Ga_Al in Cu₃AlTe₄ in P4̄3m, No. 215 (1 in 4) was studied in rVV10 (remark: doubtful: it includes the strain energy of another functional's geometry), where its substitution energy equals 0.6 eV.
Within PBEsol, SrScHfPt₂ in I4̄m2, No. 119 is found to have an elastic constant C33 of 128.3 GPa, an elastic constant C44 of 30.02 GPa, a Poisson's ratio (Hill average) of 0.366, a longitudinal speed of sound in a polycrystal of 3.683 km/s, a transverse speed of sound in a polycrystal of 1.695 km/s and an elastic Debye temperature of 200.6 K.